Simulation summary

compound & theory & remark & d(Hf–N) at the transition state for the bond being cleaved [Å] & net charge on the adsorbate at the saddle point (Bader partitioning) [e] & zero-point energy correction to the forward activation energy [eV] \\
\hline
reaction Hf(NH3)Cp2* → HfCp2* + NH3* on Hf/N-terminated HfN(100) & rev-vdW-DF2 & the saddle has no imaginary mode on a rigid slab & 2.72 & -1.46 & -0.04 \\